First-principles data

ZrTi2S (space group Cmcm)
functional: BEEF-vdW
mean density of states in a window of roughly ±0.2 eV centred on EF: 0.722 states/eV per atom

B19 WIr (space group Pmma)
functional: DFT-HSE06
mean density of states in a window of roughly ±0.2 eV centred on EF: 0.488 states/eV per atom
⟨vF⟩: 6.473 10⁵ m/s
polycrystalline shear modulus in the Voigt-Reuss-Hill approximation: 202.2 GPa
E_Hill: 514.2 GPa
Hill-averaged Poisson ratio: 0.271
longitudinal sound speed in the polycrystalline material: 5.511 km s⁻¹

ZrPdCuIn (space group F-43m), on the lattice of TiPdCuIn
functional: DFT-HSE06
mean density of states in a window of roughly ±0.2 eV centred on EF: 0.238 states/eV per atom
⟨vF⟩: 6.024 10⁵ m/s

PtV2S6 (space group C2/m), -1% uniaxial strain along [010]
functional: r2SCAN+D3(BJ)
mean density of states in a window of roughly ±0.2 eV centred on EF: 0.165 states/eV per atom
ΔE vs. the undeformed cell: 0.879 meV atom⁻¹
σ (uniaxial, tension positive): -1.663 GPa

AuGa₄Pt₃Sr₂ (space group #115), +2% biaxial strain in the (001) plane, other dimensions held
functional: DFT-r2SCAN
mean density of states in a window of roughly ±0.2 eV centred on EF: 0.463 states/eV per atom
ΔE vs. the undeformed cell: 9.427 meV atom⁻¹
⟨σ∥⟩ (tension positive): 3.616 GPa

Ga₄ScTa₂ (space group #139), on the lattice of ScV2Ga4
functional: AM05
mean density of states in a window of roughly ±0.2 eV centred on EF: 0.389 states/eV per atom

ThCr2Si2-type Co₂NpSi₂
functional: DFT-HSE06
remark: not the ground state
mean density of states in a window of roughly ±0.2 eV centred on EF: 0.317 states/eV per atom
spin polarisation near the Fermi level: 35.69 %
maximum local spin moment: 3.154 μB

CuLuO₃ (space group #167)
functional: revTPSS
mean density of states in a window of roughly ±0.2 eV centred on EF: 0.243 states/eV per atom

BiCu₂InNi₂ (space group #187)
functional: SOGGA
mean density of states in a window of roughly ±0.2 eV centred on EF: 0.292 states/eV per atom

Cu₅Ti (space group #216), +0.5% uniaxial strain along [110]
functional: r2SCAN+D3(BJ)
mean density of states in a window of roughly ±0.2 eV centred on EF: 0.665 states/eV per atom
ΔE vs. the undeformed cell: 0.189 meV atom⁻¹
σ (uniaxial, tension positive): 0.995 GPa

Eu₄OSb₂ (space group #139)
functional: DFT-r2SCAN
remark: doubtful: the average over energy may be far from the value at the Fermi level itself, and can even change the other way
mean density of states in a window of roughly ±0.2 eV centred on EF: 0.405 states/eV per atom

Rh₃V (space group #194), on the lattice of VCu3
functional: DFT-r2SCAN
mean density of states in a window of roughly ±0.2 eV centred on EF: 0.517 states/eV per atom